a near-interface V_Si at SiO$_{2}$/4H-SiC(1$\bar{1}$00) (3.7 Å into the 4H-SiC from interface 1, at a site bonded to 4 C) was studied in DFT-HSE06 (remark: one site in one model; the defect moves or rebonds away from this site; this method missed its lab check), where its defect effective U parameter centered on charge state +1 equals 0.78 eV, its defect effective U parameter centered on charge state 0 equals 0.10 eV and its defect effective U parameter centered on charge state -1 equals 0.20 eV.
Within DFT-HSE06, V_O near the orthorhombic Hf$_{0.5}$Zr$_{0.5}$O$_{2}$(100)/amorphous Al$_{2}$O$_{3}$ interface (0.1 Å into the amorphous Al2O3 from interface 2, at a site bonded to 2 Al + 1 Hf + 1 Zr) (remark: one site in one model; a lower structure may be missing; this method missed its lab check) is found to have a defect effective U parameter centered on charge state +1 of -0.35 eV.
an Al vacancy near the interface of SiO2 on the polar faces of Al0.25Ga0.75N (5.9 Å into the Al0.25Ga0.75N from interface 1, the metal face, (0001), of Al0.25Ga0.75N against SiO2, at a site bonded to 4 N) was studied in DFT-HSE06 (remark: one site in one model; not converged with the cell's size; an unsure charge correction; this method missed its lab check), where its defect effective U parameter centered on charge state -2 equals 0.50 eV.
Within TASK, interstitial-type Ga defect near the boundary of non-crystalline HfO$_{2}$ on non-crystalline InGaZn$_{4}$O$_{7}$ (0.1 Å into the amorphous HfO2 from interface 2, bonded to 5 O at charge +3, bonded to 5 O at charge +1) (remark: one site in one model; the same calculation in HSE06 missed its lab check) is found to have a defect effective U parameter centered on charge state +2 of -2.17 eV.
Within DFT-HSE06, an N vacancy in the near-interface region of Si$_{3}$N$_{4}$ on polar-face GaN (2.2 Å into the amorphous Si3N4 from interface 2, the N face, (000-1), of GaN against Si3N4, at a site bonded to 3 Si) (remark: one site in one model; not converged with the cell's size; this method missed its lab check) is found to have a defect effective U parameter centered on charge state 0 of 0.50 eV.
an O vacancy near the interface of amorphous La2O3 on amorphous SiO2 (6.1 Å into the amorphous La2O3 from interface 1, at a site bonded to 4 La) was studied in HISS (remark: one site in one model; includes a wider rearrangement of the stack; not converged with the cell's size; the same calculation in HSE06 missed its lab check), where its defect effective U parameter centered on charge state 0 equals 0.04 eV.
Within DFT-r2SCAN, interstitial O near the interface of SiO2 on Si0.75Ge0.25(001) strained to Si (1.9 Å into the amorphous SiO2 from interface 1, bonded to 1 Ge + 2 Si at charge +1, bonded to 2 Si at charge -2) (remark: one site in one model; its depth differs with its charge; the same calculation in HSE06 missed its lab check) is found to have a defect effective U parameter centered on charge state 0 of 3.47 eV.
Within HISS, an As vacancy near the interface of pseudomorphic In0.5Ga0.5P on GaAs(001) (4.9 Å into the GaAs from interface 1, at a site bonded to 4 Ga) (remark: one site in one model; the same calculation in HSE06 missed its lab check) is found to have a defect effective U parameter centered on charge state +2 of -0.20 eV, a defect effective U parameter centered on charge state +1 of 0.95 eV and a defect effective U parameter centered on charge state 0 of -0.04 eV.
O-vacancy defect near the interface between GeO$_{2}$ and Ge(001) (0.9 Å into the amorphous GeO2 from interface 2, at a site bonded to 2 Ge) was studied in DFT-HSE06 (remark: one site in one model; this method missed its lab check), where its defect effective U parameter centered on charge state +1 equals -1.61 eV, its defect effective U parameter centered on charge state 0 equals 3.68 eV and its defect effective U parameter centered on charge state -1 equals -1.29 eV.
Within TASK, N-vacancy defect near the interface between SiO$_{2}$ and GaN(1$\bar{1}$00) (4.4 Å into the GaN from interface 1, at a site bonded to 4 Ga) (remark: one site in one model; the same calculation in HSE06 missed its lab check) is found to have a defect effective U parameter centered on charge state +2 of -0.12 eV, a defect effective U parameter centered on charge state +1 of 2.64 eV and a defect effective U parameter centered on charge state 0 of 0.11 eV.
Within HISS, substitutional Ga on an Hf site near the amorphous HfO$_{2}$/amorphous InGaZnO$_{4}$ interface (5.9 Å into the amorphous HfO2 from interface 2, at a site bonded to 7 O) (remark: one site in one model; involves a charge at which the stack's own anions bond to each other; the same calculation in HSE06 missed its lab check) is found to have a defect effective U parameter centered on charge state 0 of -1.19 eV.
the iron interstitial (Fe_i) in the vicinity of the Si(001)–SiO$_{2}$ interface (structural model 2) (1.5 Å into the Si from interface 1, bonded to 4 O at charge +2, bonded to 6 Si at charge -2) was studied in TASK (remark: one site in one model; includes a wider rearrangement of the stack; the defect moves or rebonds away from this site; a charge may be bound only by the small cell), where its defect effective U parameter centered on charge state 0 equals 1.35 eV.
Within DFT-r2SCAN, V_O near the a-SiO$_{2}$/β-Ga$_{2}$O$_{3}$($\bar{2}$01) interface (3.0 Å into the β-Ga2O3 from interface 2, at a site bonded to 4 Ga) (remark: one site in one model; includes a wider rearrangement of the stack; not converged with the cell's size; the same calculation in HSE06 missed its lab check) is found to have a defect effective U parameter centered on charge state +1 of -1.28 eV.
Within HISS, H interstitial in the interfacial region of HfO$_{2}$ on Ga-terminated (001) GaAs (2.5 Å into the GaAs from interface 2, the lower cation-terminated (001) face of GaAs against HfO2, bonded to 1 As at charge +1, bonded to 1 Ga at charge -1) (remark: one site in one model; the same calculation in HSE06 missed its lab check) is found to have a defect effective U parameter centered on charge state 0 of -0.91 eV.
Within DFT-HSE06, interstitial-type O defect near the boundary of non-crystalline HfO$_{2}$ on non-crystalline SiO$_{2}$ (5.3 Å into the amorphous HfO2 from interface 1, bonded to 2 O at charge +2, bonded to 3 Hf at charge -2) (remark: one site in one model; the defect moves or rebonds away from this site; not converged with the cell's size; this method missed its lab check) is found to have a defect effective U parameter centered on charge state +1 of -0.51 eV, a defect effective U parameter centered on charge state 0 of 1.39 eV and a defect effective U parameter centered on charge state -1 of -1.05 eV.
near-interfacial V_O in an amorphous Y$_{2}$O$_{3}$/SiO$_{2}$ bilayer, both layers amorphous (0.2 Å into the amorphous SiO2 from interface 1, at a site bonded to 2 Si + 1 Y) was studied in TASK (remark: one site in one model; not converged with the cell's size; the same calculation in HSE06 missed its lab check), where its defect effective U parameter centered on charge state +1 equals -1.49 eV.
Within TASK, Ga on As's site near the interface of Al2O3 on cation-terminated In0.5Ga0.5As(001) (0.7 Å into the In0.5Ga0.5As from interface 2, the lower cation-terminated (001) face of In0.5Ga0.5As against Al2O3, at a site bonded to 2 Ga + 2 In) (remark: one site in one model; includes a wider rearrangement of the stack; the defect moves or rebonds away from this site; not converged with the cell's size; the same calculation in HSE06 missed its lab check) is found to have a defect effective U parameter centered on charge state +1 of -0.37 eV.
Within HISS, near-interfacial V_O in an amorphous La$_{2}$O$_{3}$/HfO$_{2}$ bilayer, both layers amorphous (1.3 Å into the amorphous HfO2 from interface 1, at a site bonded to 3 Hf + 1 La) (remark: one site in one model; not converged with the cell's size; the same calculation in HSE06 missed its lab check) is found to have a defect effective U parameter centered on charge state -1 of 0.05 eV.